Simulation summary

Calculations on triclinic As3O4F in P1 with r2SCAN+rVV10 yield a net magnetic moment μ of 0.0 μB/atom. Calculations on orthorhombic Zr2Cu in Cmce with r2SCAN yield a net magnetic moment μ of 0.0 μB/atom.